{"formula": "amorphous Si3N4 with 4.3 NH2 and 4.3 NH per nm²", "case": "HfCl4 adsorbed on a full inhibitor layer of methanesulfonic acid (bound by MeSO3H + NH2* → CH3SO3* + NH3; 3.4 per nm²), less one molecule per cell,, 1.16 nm² cell, gas at 10 Pa", "xc": "transition-state theory on r2SCAN+rVV10", "remark": "not checked against measurements; a better pose may have been missed; one patch of a glass that a learned potential made; the slab has a lower form; with estimated vibrations", "log10 of the equilibrium fractional coverage by the intact molecule, ignoring reactions (250 °C)": -2.1}